DFT results

LaNa4PtSi3 [Pmmn, No. 59] / r2SCAN / volumetric mass density: 3.53 g/cc / E_hull (compound itself excluded from the hull): 36 meV per atom / E_coh per atom: 3.57 eV per atom / Fermi-level density of states: 0.39 per eV per atom